GaN (space group P63mc) doped with 1.2×10²¹ cm⁻³ Ti (2.78% of the Ga sublattice), q = 0 dopants in a periodic supercell, undoped-host r2SCAN lattice parameters, site symmetry Cs, scalar-relativistic
functional: HSE06 on r²SCAN geometries
remark: not checked against measurements; another form is close in energy, and other methods may prefer it; other states lie between the host-like edges
calculated bandgap from the top of the filled bands to the bottom of the empty bands in the doped cell, on the sampled k-mesh: 0.757 eV